{"compound": "amorphous indium-gallium oxide (1:2 In:Ga)", "system": "Ga atom (neighbours O at 1.83, 1.83 and 1.84 Å; H at 1.68 Å; nearest metal Ga at 3.00 Å; 1.68 Å from the defect) at an O vacancy holding two H (charge +2; as one H on metal and a hydroxyl; the missing O was bonded to 3 Ga; nearest metals Ga at 2.0 Å, Ga at 2.1 Å, Ga at 2.3 Å, Ga at 2.8 Å and Ga at 3.1 Å)", "method": "LAK on r2SCAN geometries", "remark": "such values missed their lab check; a learned potential made the glass", "⁷¹Ga NMR quadrupolar coupling parameter C_Q [MHz]": -12.5, "ηQ": 0.77}
{"compound": "Zn2SnO4 (P4122) with substitutional Mo_Sn on 6.25% of Sn sites, 7.7×10²⁰ /cm³", "system": "periodically doped with neutral impurities, r2SCAN cell parameters from before doping, excluding SOC", "method": "r²SCAN", "remark": "not checked against measurements", "CB velocity ratio (doped/undoped, corrected for zone folding, at the EF expected for 1 e⁻ per dopant)": 0.98, "spectral weight retained by the unfolded CB at the energy that one electron per dopant would fill it to [%]": 97, "projection of the conduction band onto Mo atoms at the Fermi energy for one electron per dopant atom [%]": 0.9, "conduction-band character from the original atom on the dopant site before substitution, at the one-electron-per-dopant Fermi level [%]": 1.3}
{"compound": "bare Ru(0001) surface", "system": "band of the Ru-C stretch of C bonded to O and Ru (2 modes per cell) at the reacting site after the step W(CO)5* → W(CO)4* + CO* (earlier: W(CO)6 dissociates at its bond to CO), 1.0 nm² per periodic cell", "method": "r2SCAN+rVV10", "remark": "not checked against measurements; the product may have lower forms", "infrared band strength per cell for out-of-plane polarisation [km/mol]": 3.1}
{"compound": "anatase TiO2(001) hydroxylated to 4.7 terminal OH groups/nm²", "system": "Mo atom (bonded to 2 O and 2 Cl, and to O of the surface) of intact adsorbed MoO2Cl2, areal coverage of 0.78 per square nanometer", "method": "r2SCAN ΔSCF on r2SCAN+rVV10 geometries", "remark": "its lab check passed, but had no case like this; the real surface's full reconstruction is left out; its calibration, in a metal, may not carry over; less sure, as electrons probably drifted into a level that the hole pulls down; functionals disagree widely; less sure for a transition metal in a compound", "Mo 3d5/2 core-level binding energy (CLBE, from the surface's pre-adsorption vacuum level, aligned to one measured peak) [eV]": 238.50}
{"compound": "gaseous IrO(hfac)(CO)", "system": "hfac: hexafluoroacetylacetonate", "method": "r2SCAN-D4//ωB97X-D3(BJ)", "remark": "the singlet is spin-contaminated, so the true gap may be twice this; strong spin-orbit coupling is left out", "relative energy of the singlet (triplet taken as zero) [kJ/mol]": 27.3}
{"compound": "antiparallel bilayer of CdI2-type ZnBr2 on PtSe2 in AbC CbA stacking", "system": "stacking listed bottom to top, anions in uppercase, layers strained to a common in-plane lattice constant", "method": "HSE06-D3(BJ) on r2SCAN+rVV10 geometries", "remark": "not checked against measurements; sensitive to the layer spacing, which this method didn't relax", "total energy relative to the AbC AcB stacking [meV per unit cell]": 96.15}
{"compound": "amorphous In-Ga-Zn-O (In:Ga:Zn = 5:1:3)", "system": "O atom (bonded to 4 In at 2.12 to 2.28 Å), quenched sample no. 6, free of defects", "method": "r²SCAN", "remark": "such values missed their lab check; a learned potential made the glass", "¹⁷O quadrupolar coupling constant C_Q [MHz]": 2.00, "ηQ": 0.43}
{"compound": "BiSbTe3", "space_group": "P2/m", "system": "Zn in an interstitial position (Zn_i), chemically ordered alloy", "method": "r2SCAN+rVV10 with HSE06 band edges", "remark": "an unsure finite-size correction; a lower state may be missing; spin-orbit coupling matters here, and is left out; this method missed its lab check", "(+2/0) level relative to the valence band maximum [eV]": 0.39, "(+2/0) level's depth below the conduction band minimum [eV]": 0.22}
{"compound": "bare Ir(111)", "system": "band of the bend of CH bonded to two C, Ir and Pt (mixed with the rock of CH2 bonded to C and Ir; the 5th highest in wavenumber of 5 such; 3 modes per cell) at the reacting site after the step Pt(MeCp)Me3 → C9H15Pt* + H* (Pt(MeCp)Me3 dissociates at a C-H bond of the ring's methyl), 1.0 nm² cell", "method": "r2SCAN+rVV10", "remark": "such values missed their lab check in r2SCAN+rVV10; the product may have lower forms", "ω_harm (intensity-weighted mean) [cm⁻¹]": 795, "harmonic frequency ω of the deuterated analog (D for H) [cm⁻¹]": 580}
{"compound": "4H-SiC", "space_group": "P6_3mc", "system": "F substituting for C complexed with vanadium substituting for Si, ground-state configuration in each charge state", "method": "HSE06", "remark": "not checked against measurements", "variation in defect formation energy with Fermi level at the top of the valence band, charge state -1, isotropic volume change of -1.5% [meV]": 211, "variation in defect formation energy with Fermi level at the top of the valence band, charge state -1, isotropic volume change of +1.5% [meV]": -215, "change in defect formation energy at -2% biaxial strain in the (001) plane for charge state -1, with the Fermi level at the VBM [meV]": -102, "change in defect formation energy at +2% biaxial strain in the (001) plane for charge state -1, with the Fermi level at the VBM [meV]": -215, "change in defect formation energy at -1% strain under uniaxial stress along [100] for charge state -1, most favorable orientation, Fermi level at the VBM [meV]": -83, "change in defect formation energy at +1% strain under uniaxial stress along [100] for charge state -1, most favorable orientation, Fermi level at the VBM [meV]": -94}
{"compound": "aqueous cleavage of the Si-O bond of Si((CH2)3NH2)(OH)2-OSiH3 (a cluster model of a low-k film or a silane's monolayer) by water (helped by H3PO4)", "system": "3 added explicit waters, c(etchant) = 1 mol/L, along the associative path", "method": "ωB97M-V/C-PCM//B3LYP-D4", "remark": "this method missed its lab check", "G(reactant complex) − G(separated reactants) at 25 °C [kJ/mol]": -26.7, "Gibbs free energy change for forming the intermediate adduct from the separated reactants at 25 °C [kJ/mol]": 37.6, "G(TS2) − G(separated reactants) for Si–O bond breaking with H transfer at 25 °C [kJ/mol]": 41.9, "Gibbs free energy change from the separated reactants to the product complex at 25 °C [kJ/mol]": -10.2}
{"compound": "cleavage of SiH2I2* into SiH2I* and I* on CoSi(100) with Co/Si termination and 1.9 preadsorbed Cp per nm²", "system": "slab cell with a surface area of 1.56 nm²", "method": "rev-vdW-DF2", "remark": "not checked against measurements; it may split as it lands", "reaction energy at infinite separation of the adsorbed species [eV]": -0.47}
{"compound": "gas-phase silylation Ru(Me-amd)2(CO)2 + SiH2Cl2 → Ru(Me-amd)(SiHCl2)(CO)2 + HMe-amd", "system": "HMe-amd: N,N'-dimethylacetamidine, Me-amd: N,N'-dimethylacetamidinate", "method": "ωB97M-V//ωB97X-D3(BJ)", "remark": "not checked against measurements; part of the path wasn't followed, so the barrier may be higher", "enthalpy of the singlet transition state relative to the separated reactants at 298 K [kJ/mol]": 40.2}
{"compound": "pristine Al(111)", "system": "O atom (in C11H10Co2O5; bonded to C; one of 5 alike) of the adsorbed product of the step CCTBA → CO* + C11H10Co2O5* (CCTBA dissociates at its Co-C bond), areal coverage of 0.91 per square nanometer", "method": "r2SCAN ΔSCF on r2SCAN+rVV10 geometries", "remark": "its lab check passed, but had no case like this; the product may have lower forms", "EB(O 1s) (EF = 0, calibrated to one experimental line) [eV]": 532.94}
{"compound": "CH3C* on Al-terminated NiAl(100)", "method": "optB88-vdW//rev-vdW-DF2", "remark": "the same calculation in rev-vdW-DF2 missed its lab check; some starts fell apart, so it may be short-lived", "formation energy (reference species: CH4(g), H2(g)) [eV]": 1.30}
{"compound": "layered hexagonal (held flat) Al0.67Sc0.33N with P on 2.08% of the anion sites", "system": "zero stress, one Al32Sc16PN47 special quasirandom structure (SQS)", "method": "LDA", "remark": "the same calculation in HSE06 missed its lab check", "computed bandgap (counting any defect levels) [eV]": 1.05}
{"compound": "hexagonal La2O3(0001) hydroxylated to 10.0 OH groups/nm²", "system": "Zr atom (in Cl3Zr; bonded to 3 Cl, and to 3 O of the surface) of the adsorbed product of the step O-H* + ZrCl4 → O-ZrCl3* + HCl, areal coverage of 0.83 per square nanometer", "method": "r2SCAN on r2SCAN+rVV10 geometries", "remark": "one of several forms of this termination; the surface is metastable, as it has a lower form; the product may have lower forms", "Zr Bader charge (ground state) [e]": 2.53}
{"compound": "bare Ag(111)", "system": "ordered monolayer of the phosphonic acid C4H11O3P (R-PO(OH)2 → RPO3* + H2, R = butyl), 3.97 molecules per nm², 2 per cell", "method": "rev-vdW-DF2", "remark": "not checked against measurements", "reaction energy per molecule relative to the uncoated surface and gas-phase molecules (negative = favorable) [eV]": 0.04, "areal reaction energy ΔE/A (uncoated surface and gas as reference, ΔE < 0 favorable) [eV/nm²]": 0.2, "work function of the unfunctionalized surface [eV]": 4.80}
{"compound": "Si2Cl6 adsorbed on Ni/Si-terminated NiSi(111) precovered with 7.8 Ni per nm²", "system": "1.16 nm² cell", "method": "RPBE//rev-vdW-DF2", "remark": "the same calculation in rev-vdW-DF2 missed its lab check on clean surfaces; an adsorbed state may be short-lived; it binds differently on the clean surface", "adsorption energy difference from the bare surface (positive if weaker) [eV]": 0.15}
{"compound": "zinc-blende InP", "space_group": "F-43m", "system": "Mg on In's site next to P on In's site, charge 0, C1 symmetry, local vibrational mode: the 9th highest of 12 found about its light atoms, in a phonon gap", "method": "r²SCAN", "remark": "further local modes may be missing", "fractional contribution to the mode kinetic energy from one P neighbor 2.30 Å from the defect's P": 0.04, "mode kinetic energy fraction on the smaller contributor of 2 nearby In atoms": 0.03, "fractional contribution to the mode kinetic energy from one P neighbor 2.61 Å from the defect's P": 0.03, "lesser of the fractional contributions to the mode kinetic energy from the 2 P neighbours 2.51 Å away from the Mg of the defect": 0.02, "angle between ⟨100⟩ and the displacement of the defect Mg atom [deg]": 13}
{"compound": "Si3H8* ⟶ SiH3SiH2SiH2* + H* at the Si-terminated (011) facet of RhSi (MnP structure type, lattice constants b < a < c)", "method": "harmonic transition-state theory on r2SCAN+rVV10//rev-vdW-DF2", "remark": "the same calculation in rev-vdW-DF2 missed its lab check on barriers; it probably has a faster way to split", "log10 k_fwd (s⁻¹) at 200 °C": 12.9, "log10 k_fwd (s⁻¹) at 300 °C": 12.9, "log10 k_fwd (s⁻¹) at 400 °C": 12.9, "log10 kb (s⁻¹ per site, unit coverages) at 300 °C": 2.5}
{"compound": "InGaZnO4 (amorphous)", "system": "Ga atom (bonded to 4 O; 2.72 Å from the defect) at an O vacancy (charge +2; the missing O was bonded to 1 In and 2 Zn; nearest metals Zn at 2.0 Å, In at 2.2 Å, Zn at 2.4 Å, Ga at 2.7 Å and Ga at 2.7 Å)", "method": "HSE06 on r2SCAN geometries", "remark": "such values missed their lab check; a learned potential made the glass; the sign means little, as η is near 1", "⁷¹Ga NMR quadrupolar coupling parameter C_Q [MHz]": 15.5}
{"compound": "H interstitial in amorphous Ga-Sn-O (Ga:Sn = 1:1)", "method": "HSE06 (relaxed in HSE06)", "remark": "a learned potential made the glass; not checked against measurements; in r2SCAN it would probably ionise first at some sites", "site-to-site standard deviation of the lowest H hopping barrier, metal-to-metal hops, q = -1 [eV]": 0.62}
{"compound": "amorphous gallium-zinc oxide (2:1 Ga:Zn)", "system": "Ga atom (bonded to 4 O; 3.42 Å from the defect) at an O vacancy (charge +2; the missing O was bonded to 2 Ga and 1 Zn; nearest metals Ga at 2.3 Å, Zn at 2.3 Å, Ga at 2.4 Å, Ga at 3.1 Å and Ga at 3.4 Å)", "method": "r²SCAN", "remark": "not checked against measurements; a learned potential made the glass; without the cell's charged background, about 0.2 eV higher per unit of positive charge; with the core hole its sign may differ", "Ga 1s BE shift (initial state only) vs. mean Ga BE of the defect-free film [eV]": 0.24, "initial-state ΔBE(Ga 1s) vs. the same atom without the defect [eV]": 0.10}
{"compound": "the reaction Al(C2H5)3Cl* + Cu* → Al(C2H5)2Cl* + Cu(C2H5)* on Al/Cu-terminated θ-CuAl2(101)", "method": "optB88-vdW//rev-vdW-DF2", "remark": "the same calculation in rev-vdW-DF2 missed its lab check; only an estimate, as no saddle converged", "ΔE‡ from the separately adsorbed reactants [eV]": 0.31}
{"compound": "the reaction RuH* → Ru* + H* on Al/Ru-terminated RuAl(110)", "method": "rev-vdW-DF2", "ruthenium-hydrogen distance in the activated complex (bond being broken) [angstrom]": 2.48, "TS imaginary mode frequency with a frozen slab (absolute value) [cm⁻¹]": 312, "net Bader charge of the adsorbate at the transition state [e]": -0.98, "ZPE correction to the forward barrier [eV]": -0.04}
{"compound": "bixbyite In2O3", "system": "Te substituting for O (Te_O), μ_tot(q = +1) = 1 μB, μ_tot(q = 0) = 0 μB", "method": "HISS", "remark": "one charge is never the lowest (negative U); such values missed their lab check", "Franck–Condon shift dFC in charge state +1, from the geometry of charge state 0 [eV]": 1.19, "HR factor, q = +1, starting at the q = 0 geometry": 62, "effective harmonic phonon energy of the q = +1 potential energy curve in the +1/0 configuration coordinate diagram [meV]": 17, "Franck–Condon shift dFC in charge state 0, from the geometry of charge state +1 [eV]": 1.22, "HR factor, q = 0, starting at the q = +1 geometry": 66, "effective harmonic phonon energy of the q = 0 potential energy curve in the +1/0 configuration coordinate diagram [meV]": 16}
{"compound": "NiSi2", "space_group": "Fm-3m", "system": "interstitial Pd (Pd_i) diffusion", "method": "PBEsol on r2SCAN geometries", "remark": "not checked against measurements", "Em (3D) [eV]": 1.56, "dissolution energy of Pd at the rate-limiting saddle point (reference: bulk palladium) [eV]": 2.86}
{"compound": "interstitial O near the interface of amorphous ZrO2 on amorphous Al2O3", "system": "2.6 Å into the amorphous Al2O3 from interface 2, bonded to 2 Al + 1 O at charge +2, bonded to 3 Al at charge -2", "method": "HSE06", "remark": "one site in one model; a metastable level; the defect moves or rebonds away from this site; not converged with the cell's size; its depth differs with its charge; this method missed its lab check; includes rebonding", "vertical defect level above the valence band edge of amorphous ZrO2, charge state -1 to -2 [eV]": 4.11, "structural relaxation energy after vertical charging, q = -1 to q = -2 [eV]": 2.35, "ΔQ (-1/-2) [amu^½ Å]": 9.2}
{"compound": "amorphous In-Ga-Zn-O (In:Ga:Zn = 3:2:1)", "system": "Zn atom (bonded to 4 O; to 5 O without the defect; 2.47 Å from the defect) at an O vacancy (charge +2; the missing O was bonded to 1 Ga and 3 Zn; nearest metals Zn at 2.4 Å, Zn at 2.5 Å, Zn at 2.6 Å, Ga at 2.7 Å and In at 3.1 Å)", "method": "LAK on r2SCAN geometries", "remark": "such values missed their lab check; a learned potential made the glass", "C_Q(⁶⁷Zn) [MHz]": 28.4}
{"compound": "porous methylated silica glass (SiCOH) containing two CH3 groups per three Si (modeled by Si27C18O45H54)", "system": "reaction Si-CH3 + H2S → Si-SH + CH4 of one molecule with one Si-CH3 bond, attack at the Si of one SiO3C1 unit, 1.84 Å bond taken as typical, leaving C attached to 3 H and 1 Si at 110°, 111° and 111° to this bond", "method": "r2SCAN+rVV10", "remark": "not checked against measurements; the glass is a bond-switching model", "pre-reactive complex energy relative to the separated reactants (free molecule and empty glass) [eV]": -0.36}
{"compound": "amorphous In-Ga-Zn-O (In:Ga:Zn = 2:1:2)", "system": "O atom (bonded to 3 In and 1 Zn at 2.03 to 2.41 Å), quenched sample no. 6, free of defects", "method": "r²SCAN", "remark": "such values missed their lab check; a learned potential made the glass", "¹⁷O quadrupolar coupling constant C_Q [MHz]": 2.18, "ηQ": 0.41}